CsCdIBr$_2$ [P4/mmm]; DFT-PBEsol (remark: doubtful: the cell and its end members may not have kept one structure); mixing energy relative to CsCdBr$_3$ and CsCdI$_3$ in the Pm$\bar{3}$m structure 9.211 meV per atom